Simulation summary

Calculations on AlScO<sub>3</sub> (space group R3) (R3 ordered phase, 50% dissimilar pairs) with SevenNet-0 (machine-learned potential) yield an E<sub>form</sub> of -3.25 eV per atom.

With PBE+D3(BJ), we obtain for GaIn<sub>2</sub>Se<sub>2</sub>S<sub>2</sub> (space group P3m1) an E<sub>form</sub> of -0.52 eV per atom.

With PBE, we obtain for Fe2SeTe (space group P3m1) an E<sub>form</sub> of 0.06 eV per atom.

With PBEsol+D3(BJ), we obtain for ordered Ga<sub>0.5</sub>Al<sub>0.5</sub>N (space group Cm) (Cm ordered phase, 56% dissimilar pairs) (remark: doubtful: it includes the strain energy of another functional's geometry) an E<sub>form</sub> of -1.04 eV per atom.